First-principles data

Formula; Symmetry; Case; Method; Remark; Result
orthorhombic Mo₂WNbSi₂Ge₆; Imm2, no. 44; -; r2SCAN meta-GGA; -; atomic volume 15 Å³/atom
monoclinic ZnIn₂Te₂; P2₁/m, no. 11; -; SCAN+rVV10; -; DOS within ~0.2 eV of E_F 0.304 states/eV per atom
H2InCl5; P1; -; r2SCAN meta-GGA; doubtful: it includes the strain energy of another functional's geometry; E_f -0.9 eV atom⁻¹
monoclinic Sc₃SbTe₂; C2/c, no. 15; -; r2SCAN meta-GGA; -; atomic volume 26 Å³/atom
tetragonal GaFeY; P4/nmm, no. 129; (110) biaxial strain, ε = +2%; r2SCAN meta-GGA; -; "reflectance at 589 nm 47.38 %; n at 589 nm 2.592; n at 193 nm 1.518; k (193 nm) 1.883"
hcp Ar; P63/mmc; -; HSE06+D3; doubtful; harmonic mean of the directional hole effective masses 3.725 m_e
tetragonal PdIr₃Ce₂Si₄; P4̄m2, no. 115; at 10 gigapascals; HSE06 hybrid DFT; -; "DOS within ~0.2 eV of E_F 0.414 states/eV per atom; spin polarization around the Fermi energy 2.59 %; maximum site-projected spin moment 0.910 μ_B"
beta-zinc diphosphate; C2/m, no. 12; -; r2SCAN meta-GGA; -; mean bond length between the Zn site and its 6 nearest neighbours 2.129 angstrom